crystal	space group	case	method	remark	result
Au2SnBi	#51	-	optPBE-vdW	doubtful	density of electronic states g(E) within roughly 0.4 eV on either side of the Fermi level 0.406 states/eV per atom
Ni6PtGe4	#156	under +3% shear between [11-20] and [0001]	r²SCAN	-	density of electronic states g(E) within roughly 0.4 eV on either side of the Fermi level 0.558 states/eV per atom; ΔE vs. the undeformed cell 1.187 meV/atom; tangential stress 1.004 GPa
cadmium(II) oxide (CdO)	#225	-	rev-vdW-DF2	-	density of electronic states g(E) within roughly 0.4 eV on either side of the Fermi level 0.330 states/eV per atom
Mo6C5	#12	at the lattice parameters of Nb6C5	HSE	-	density of electronic states g(E) within roughly 0.4 eV on either side of the Fermi level 0.468 states/eV per atom
Mo3PbO8	Immm	-	vdW-DF-C09	-	density of electronic states g(E) within roughly 0.4 eV on either side of the Fermi level 0.523 states/eV per atom; near-EF spin polarization 15.84 %; highest spin magnetic moment among all atomic sites 0.803 μ_B
MoWCoNi2Si4	#5	C2 site ordering, fraction of unlike pairs = 100%	r²SCAN	-	density of electronic states g(E) within roughly 0.4 eV on either side of the Fermi level 0.455 states/eV per atom; ΔE relative to the Cm configuration -0.788 meV/atom
Hf2ZrNbS8	#156	[1-100] axis strained by +1.6%, remaining dimensions unchanged	vdW-DF2	-	density of electronic states g(E) within roughly 0.4 eV on either side of the Fermi level 0.239 states/eV per atom
C12H12Br4CuN2	#2	-	N12	-	density of electronic states g(E) within roughly 0.4 eV on either side of the Fermi level 0.085 states/eV per atom
In4Al2N3Sb3	#156	at the lattice parameters of In4Al2N3As3	LAK	-	density of electronic states g(E) within roughly 0.4 eV on either side of the Fermi level 0.203 states/eV per atom
Ge10Sn3SiC2	#8	[010] axis strained by +3.6%, remaining dimensions unchanged	r²SCAN	-	density of electronic states g(E) within roughly 0.4 eV on either side of the Fermi level 0.153 states/eV per atom; ΔE vs. the undeformed cell 11.00 meV/atom; σ_uniaxial (tensile > 0) 4.518 GPa
SnSi4C	#156	-	DFT-LDA	-	density of electronic states g(E) within roughly 0.4 eV on either side of the Fermi level 0.249 states/eV per atom
HfZr4Se5Te5	#156	-	r2SCAN+rVV10	-	density of electronic states g(E) within roughly 0.4 eV on either side of the Fermi level 0.220 states/eV per atom